Computed values

## SrYAgSe₃ in Cmcm
BEEF-vdW results
volume per atom: 26.6 Å³/atom